crystal  symmetry  method  mean Rb Bader volume [Å^3]  mean Na Bader volume [Å^3]  mean Mg Bader volume [Å^3]  mean F Bader volume [Å^3]
trigonal Rb3Na2MgF9  P-3m1  r2SCAN meta-GGA  24.3  7.4  4.3  15.8